Computed values

Sn3PbSi2 (Imm2) by DFT-PBEsol -> electronic density of states near the Fermi level (within about 0.2 eV) 0.085 states/eV per atom, Hill shear modulus 25.41 GPa, VRH Young's modulus 64.99 GPa, VRH Poisson's ratio 0.279, polycrystalline longitudinal sound velocity 3.829 km s⁻¹, transverse sound velocity vt of the polycrystalline aggregate 2.121 km s⁻¹
tetragonal ScZrZn2 (P4/mmm) by PBEsol+SOC -> electronic density of states near the Fermi level (within about 0.2 eV) 0.923 states/eV per atom, average band velocity magnitude at EF 2.283 10⁵ m/s
TaGaAs (P4/nmm) by DFT-r2SCAN -> electronic density of states near the Fermi level (within about 0.2 eV) 0.361 states/eV per atom, direction-averaged Drude plasma frequency 4.600 eV, bare in-plane plasma frequency ωp,ab 5.203 eV, Drude plasma frequency for light polarized along c 3.056 eV, direction-averaged ρλ 15.21 10⁻¹⁶ Ω m², in-plane ρλ product 12.31 10⁻¹⁶ Ω m²
rhombohedral SrCaPt3Zn (R3m), -1.5% uniaxial deformation along [1-100] by DFT-HSE06 -> electronic density of states near the Fermi level (within about 0.2 eV) 0.242 states/eV per atom, ΔE vs. the undeformed cell 2.267 meV/atom, uniaxial stress σ (positive in tension) -2.563 GPa
NiZn3 (I4/mmm), on the lattice of NiAu3 by r²SCAN+rVV10 -> electronic density of states near the Fermi level (within about 0.2 eV) 0.406 states/eV per atom, average band velocity magnitude at EF 7.762 10⁵ m/s, highest spin magnetic moment among all atomic sites 0.000 Bohr magnetons
tetragonal MgPt2Cd (I4/mmm) by optB88-vdW -> electronic density of states near the Fermi level (within about 0.2 eV) 0.265 states/eV per atom, average band velocity magnitude at EF 10.02 10⁵ m/s
trigonal In2Al2PN3 (P3m1) by DFT (LDA) -> electronic density of states near the Fermi level (within about 0.2 eV) 0.064 states/eV per atom
2H-tantalum disulfide, +3% uniaxial deformation along [1-100] by rVV10 -> electronic density of states near the Fermi level (within about 0.2 eV) 0.850 states/eV per atom, ΔE vs. the undeformed cell 8.958 meV/atom, uniaxial stress σ (positive in tension) 4.833 GPa
ZnZr3N4 (I4/mmm), on the lattice of MgZr3N4 by DFT-PBEsol -> electronic density of states near the Fermi level (within about 0.2 eV) 0.236 states/eV per atom
tetragonal CaPtMnSi2 (I-4m2) by PBEsol+SOC -> electronic density of states near the Fermi level (within about 0.2 eV) 0.738 states/eV per atom, highest spin magnetic moment among all atomic sites 2.720 Bohr magnetons, maximum on-site orbital magnetic moment (absolute value) 0.010 Bohr magnetons
trigonal TaTiSn2C4 (P3m1) by r²SCAN+rVV10 -> electronic density of states near the Fermi level (within about 0.2 eV) 0.203 states/eV per atom
cubic Ti3Ag (Pm-3n) by HISS -> electronic density of states near the Fermi level (within about 0.2 eV) 0.715 states/eV per atom
hexagonal La2Cu2SbP (P-6m2) by TM -> electronic density of states near the Fermi level (within about 0.2 eV) 0.810 states/eV per atom
orthorhombic Mn2FeNi (Pmm2), 2 GPa by DFT (LDA) -> electronic density of states near the Fermi level (within about 0.2 eV) 1.123 states/eV per atom, average band velocity magnitude at EF 2.294 10⁵ m/s
WCu5 (R32) by TASK (remark: doubtful: the cells may be in different spin or electronic states, so their differences needn't come from the stated change) -> electronic density of states near the Fermi level (within about 0.2 eV) 0.388 states/eV per atom
tetragonal SrAgAl6 (P4/mmm) by PBEsol+D3(BJ) -> electronic density of states near the Fermi level (within about 0.2 eV) 0.291 states/eV per atom